DFT results

When a surface Al atom (bonded to 5 O, and to Cl of the adsorbate; 1.6 Å below the adsorbate-free surface's top heavy atom) beside reacted SiMe3Cl (split into C3H9Si (on O) and Cl (on Al)) on hydroxyl-terminated alpha-Al2O3(1-102) with 4.1 terminal and 4.1 bridging OH groups per square nanometer (adsorbate coverage of 0.82 per nm²) is calculated with PBEsol ΔSCF on r2SCAN+rVV10 geometries (remark: its lab check passed, but had no case like this; its calibration, in a metal, may not carry over; other products may be lower), the BE(Al 2p3/2) relative to E_vac of the surface prior to adsorption (single-line experimental calibration) is 78.91 eV.